formula; space group; theory; formation energy referenced to the R3m phases of Pb₃Sn₂S₃Se₂ and Pb₃Sn₂S₃Te₂ [meV atom⁻¹]
Pb₃Sn₂S₃TeSe; No. 8; DFT-PBEsol; 5.448
Pb₆Sn₄S₆TeSe₃; No. 8; DFT-PBEsol; 3.312